Calculated properties

V2Cu5Ni (P-4m2)
functional: GGA-PBEsol
formation energy per atom: 0.10 eV per atom

C18H10Cl2O2Te2 (P21/c, No. 14)
functional: r2SCAN+D3(BJ)
formation energy per atom: -0.10 eV per atom

Mn2FeGe (P4/mmm, No. 123)
functional: RPA@PBEsol
remark: doubtful: it includes the strain energy of another functional's geometry
formation energy per atom: -0.11 eV per atom

Mo2Cr2C3 (C2/m, No. 12)
functional: revTPSS
remark: doubtful: it includes the strain energy of another functional's geometry
formation energy per atom: -0.08 eV per atom

BaSr2Ca3O6 (C2, No. 5)
functional: r2SCAN+rVV10
formation energy per atom: -2.89 eV per atom

SrAg2SiTe4 (I222, No. 23)
functional: DFT-LDA
formation energy per atom: -0.42 eV per atom

TiZr2N (Immm, No. 71)
functional: rSCAN
remark: doubtful: it includes the strain energy of another functional's geometry
formation energy per atom: -1.07 eV per atom

Mg2La3In (Cmmm, No. 65)
functional: GGA-PBEsol
formation energy per atom: -0.25 eV per atom